| formula | theory | remark | thermochemical threshold energy at 0 K [eV] |
|---|---|---|---|
| gas-phase dissociative ionization e⁻ + Se(NH2)(NEtMe) → Se(NEtMe) + NH2⁺ + 2 e⁻ | ωB97M-V//ωB97X-D3(BJ) | not checked against measurements | 13.31 |
| electron-impact ion-pair dissociation of gas-phase [AlI3]2 into AlI3⁺ and AlI3⁻ | PBE0-D3(BJ)//ωB97X-D3(BJ) | not checked against measurements | 8.61 |
| electron-attachment-induced cleavage of vapor-phase GaOF into neutral GaF and the atomic oxygen anion | CCSD(T)//ωB97X-D3(BJ) | not checked against measurements | 1.50 |
| gas-phase dissociative electron attachment e⁻ + SiCpCl3 → SiCl3⁻ + Cp | ωB97M-V//ωB97X-D3(BJ) | not checked against measurements | 0.22 |